{"compound": "non-crystalline InGaZnO4", "system": "O atom (of a hydroxyl; neighbours In at 2.18 Å (which has 5 O), In at 2.23 Å (6 O), In at 2.52 Å (6 O); H at 0.970 Å; 0.97 Å from the defect) at interstitial H (charge +1; as a hydroxyl; nearest metals In at 2.6 Å, In at 2.6 Å, In at 2.8 Å, Ga at 3.3 Å and In at 3.3 Å)", "method": "r²SCAN ΔSCF", "remark": "a learned potential made the glass; without the cell's charged background, about 0.2 eV higher per unit of positive charge", "core-level O 1s binding-energy shift (relative to its element's mean in the defect-free film) [eV]": 1.85}